Computed values

According to r²SCAN, the sodium magnesium palladium hydride Na2MgPdH6 in P4/mmm has a reflectance (450 nm) of 22 %, a reflectance (550 nm) of 58 %, a reflectance (633 nm) of 60 % and a reflectance (650 nm) of 61 %. According to r2SCAN+U, Ac3Ni2AlO9 in P-3m1 has a magnetisation of 0.13 T and a spin polarisation at Fermi level of 100 %.